Computed values

crystal	space group	functional	result
calcite-type indium borate	-	DFT-r2SCAN	largest principal effective mass of holes 4.03 m₀; VB1–VB2 splitting at the VBM 0.57 eV; closest approach in energy of the next band to the lowest conduction band in the vicinity of the CBM 3.39 eV; smallest energy separation to the next band among states near the valence band maximum 0.19 eV
orthorhombic BaSbO2Cl	Cmcm	DFT-r2SCAN	largest principal effective mass of holes 22.25 m₀; VB1–VB2 splitting at the VBM 1.26 eV; closest approach in energy of the next band to the lowest conduction band in the vicinity of the CBM 0.90 eV; smallest energy separation to the next band among states near the valence band maximum 1.19 eV; abs(Ec↑ − Ec↓) 0.00 eV; energy separation between the VBM and the opposite-spin valence band edge 0.00 eV
hexagonal AgMg2Sr2P3	P6_3/mmc	DFT-r2SCAN	largest principal effective mass of holes 17.047 m₀; VB1–VB2 splitting at the VBM 0.00 eV; electron Fermi surface complexity factor 5.0
tetragonal SnMnCa	P4/nmm	r²SCAN+rVV10	largest principal effective mass of holes 8.04 m₀; VB1–VB2 splitting at the VBM 0.00 eV; closest approach in energy of the next band to the lowest conduction band in the vicinity of the CBM 0.00 eV; smallest energy separation to the next band among states near the valence band maximum 0.00 eV